DFT results

Experimentally, Y2O3 (cubic, Ia-3) has a mean surface energy of 1.66 J/m² (surface enthalpy).
Task: estimate the WC result for the (0001) surface of A-type Y2O3 [P-3m1] (17.3 Å film) (remark: doubtful: it includes the strain energy of another functional's geometry).
Answer: specific surface energy 0.85 J/m²

Q: What does GGA-PBEsol give for the (11-20) surface plane of CsNaF2 (cesium sodium fluoride) [R-3m] (7.6 Å slab)?
A: The specific surface energy is 0.22 J/m².

Task: estimate the MACE-MPA-0 (machine-learned potential) result for the (0 0 1) surface plane of MoP4 (molybdenum phosphide) [C2/c] (5.4 Å slab).
Answer: specific surface energy 0.93 J/m²

Q: What does GGA-PBEsol give for the (001) surface of Li [Fm-3m] (19.4 Å film)?
A: The specific surface energy is 0.51 J/m².

Task: estimate the GGA-PBEsol result for the (110) surface of CoNi3B2 [Fmm2] (5.4 Å film) (remark: doubtful: it includes the strain energy of another functional's geometry).
Answer: specific surface energy 3.13 J/m²

Task: estimate the PET-OMat-S (machine-learned potential) result for rutile GeO2(1 0 0) surface (6.6 Å slab).
Answer: specific surface energy 0.83 J/m²

Task: estimate the PET-OMat-S (machine-learned potential) result for the (100) surface of TiVO4 [I-4m2] (7.5 Å film).
Answer: specific surface energy 0.47 J/m²

Task: estimate the DFT-LDA result for intermetallic CaMg2Bi2(11-20) surface [P-3m1] (4.8 Å slab) (remark: doubtful: it includes the strain energy of another functional's geometry).
Answer: specific surface energy 0.59 J/m²

Q: What does PET-OMAD-S (machine-learned potential) give for the (0 1 0) surface plane of HfZr4N5 (hafnium zirconium nitride) [Immm] (6.8 Å slab)?
A: The specific surface energy is 1.42 J/m².

Task: estimate the PBEsol+D3 result for the (001) surface of rock-salt ZnO [Fm-3m] (10.8 Å film).
Answer: specific surface energy 1.41 J/m²

As measured, SiO2 (amorphous) has a mean surface energy of 0.27 J/m² (surface enthalpy).
Q: What does GGA-PBE give for the (100) surface of stishovite (SiO2) [P42/mnm] (16.9 Å film)?
A: The specific surface energy is 0.98 J/m².

Experimentally, the (110) surface of InP (F-43m) has a surface energy of 0.86 J/m² ((110) face, fracture surface energy).
Q: What does GGA-PBEsol give for zincblende InP(1 1 0) surface (6.2 Å slab)?
A: The specific surface energy is 0.73 J/m².

Task: estimate the LDA+SOC result for the (010) surface of Ru2Pt [Immm] (3.8 Å film) (remark: doubtful: it includes the strain energy of another functional's geometry).
Answer: specific surface energy 3.28 J/m²

Task: estimate the PET-OMAD-S (machine-learned potential) result for intermetallic Ta2CuAl(1 1 0) surface [Pmmm] (9.2 Å slab).
Answer: specific surface energy 2.15 J/m²

Task: estimate the PET-MAD-S 1.6 (machine-learned potential) result for the (1 1 0) surface plane of BaSi2 (barium silicide) [I4_1/amd] (6.6 Å slab).
Answer: specific surface energy 0.57 J/m²

Q: What does PET-OMAD-S (machine-learned potential) give for SnSiO4(1 0 0) surface [I-4] (5.3 Å slab)?
A: The specific surface energy is 0.58 J/m².

Q: What does r²SCAN give for beta-CoAl(1 1 0) surface (18.1 Å slab) (remark: doubtful: it includes the strain energy of another functional's geometry)?
A: The specific surface energy is 2.41 J/m².

Task: estimate the DFT-LDA result for the (0 0 1) surface plane of NiSi (nickel silicide) [Pmmn] (4.7 Å slab) (remark: doubtful: it includes the strain energy of another functional's geometry).
Answer: specific surface energy 2.00 J/m²

Task: estimate the PET-OMAD-S (machine-learned potential) result for the (0 1 0) surface plane of Cu2SnS3 (copper tin sulfide) [Cc] (17.4 Å slab).
Answer: specific surface energy 0.44 J/m²

Q: What does GGA-PBE give for Ga2NAs(11-20) surface [R3m] (7.3 Å slab)?
A: The specific surface energy is 0.16 J/m².

Task: estimate the r²SCAN result for Pt2Mo-type VNi2(0 0 1) surface (11.3 Å slab) (remark: doubtful: it includes the strain energy of another functional's geometry).
Answer: specific surface energy 2.99 J/m²

Task: estimate the GGA-PBE result for Zr2CN(1 1 0) surface [P4/mmm] (7.0 Å slab).
Answer: specific surface energy 1.46 J/m²

Q: What does GGA-PBE give for the (010) surface of SnGeSb2Te5 [Cm] (12.2 Å film) (remark: doubtful: it includes the strain energy of another functional's geometry)?
A: The specific surface energy is 0.12 J/m².

Q: What does PET-OMat-S (machine-learned potential) give for the (100) surface of ε-Ag3Sn [Pmmn] (9.8 Å film)?
A: The specific surface energy is 0.53 J/m².

In experiments on Ti (P63/mmc), the mean surface energy is 1.7 J/m².
Q: What does GGA-PBE give for hexagonal close-packed Ti(0001) surface (9.2 Å slab)?
A: The specific surface energy is 1.96 J/m².

When CdO (Fm-3m) is measured, the mean surface energy is 0.5 J/m² (rough surface enthalpy from heat of dissolution of powder, heat of solution calorimetry).
Task: estimate the DFT-LDA result for the (1 1 0) surface plane of monteponite (CdO) (5.1 Å slab).
Answer: specific surface energy 1.85 J/m²

Task: estimate the MACE-MPA-0 (machine-learned potential) result for zircon-type ScAsO4(1 1 0) surface [I4_1/amd] (9.7 Å slab).
Answer: specific surface energy 0.73 J/m²

Task: estimate the PET-MAD-S 1.6 (machine-learned potential) result for the (001) surface of Ta2NbSi6 [C222] (13.1 Å film).
Answer: specific surface energy 2.36 J/m²

Q: What does GGA-PBEsol give for Si5C2Ge3(0 1 0) surface [Cm] (7.1 Å slab)?
A: The specific surface energy is 0.94 J/m².

Q: What does GGA-PBEsol give for the (11-20) surface plane of LiYS2 (lithium yttrium sulfide) [R-3m] (5.8 Å slab)?
A: The specific surface energy is 1.10 J/m².

Task: estimate the r²SCAN result for C38-type MnAlGe(1 0 0) surface (7.7 Å slab) (remark: doubtful: it includes the strain energy of another functional's geometry).
Answer: specific surface energy 1.35 J/m²

Q: What does PW91 give for the (10-10) surface of Sc2GaN3 [P-3m1] (5.5 Å film) (remark: doubtful: it includes the strain energy of another functional's geometry)?
A: The specific surface energy is 1.99 J/m².